Computed values

| Crystal | Symmetry | Case | Method | Remark | Result |
|---|---|---|---|---|---|
| RbTl3I4 | Cmmm | neutral Tl-on-Rb antisite, 32-atom cell | r2SCAN | - | theoretical maximum gap around the Fermi energy 2.528 eV; theoretical energy of the lowest unoccupied state relative to the highest occupied state 2.528 eV |
| BaAgGaGe2 | I-4m2 | (100) surface, 9.2 Å film | optB86b-vdW | doubtful: it includes the strain energy of another functional's geometry | E_surf 0.79 J m⁻² |
| YCoRuGe2(1 0 0) slab | I-4m2 | 4.0 Å film | HSE06 | doubtful | net spin moment 0.36 μ_B/atom |
| Co | - | (0001) film, about 10 Å thick, with Fe for the outermost Co | HISS | doubtful | work function Φ 4.67 eV |